Computed values

Q: What does r2SCAN+rVV10 give for MnPtTe4 (space group C2/m, #12)?
A: The average volume of manganese atoms by Bader partitioning is 12.8 Å^3, the average volume of platinum atoms by Bader partitioning is 20.8 Å^3 and the average volume of tellurium atoms by Bader partitioning is 30.2 Å^3.